When the band of the Si-H stretch of SiH bonded to Ge and two Si (one mode per cell) at the reacting site before the step SiH4(g) → SiH3* + H* (at two bonded surface atoms (bare Ge and bare Ge)) on otherwise H-terminated Si(110) (1.3 nm² cell) is calculated with r2SCAN+rVV10, the harmonic wavenumber is 2129 cm-1, the anharmonic wavenumber (Morse estimate) is 2048 cm-1 and the harmonic wavenumber with D in place of H is 1531 cm-1.
When a loss peak (mostly the O-H stretch of hydrogen-bonded OH bonded to Si; the higher in wavenumber of 2 such) in the infrared difference spectrum (after less before, reacting groups only, field normal to the surface, 20 cm-1 line width) of the step Hf-O-H* + ZrCl4 → Hf-O-ZrCl3* + HCl (earlier: HfCl4 binds at O-H and loses Cl as HCl, then H2O replaces the grafted group's Cl with OH, releasing HCl (three times)) on α-cristobalite SiO2(101) with 4.9 single silanols per nm² (1.6 nm² cell) is calculated with r2SCAN+rVV10 (remark: such values missed their lab check in r2SCAN+rVV10; the product may have lower forms), the harmonic wavenumber is 3359 cm-1.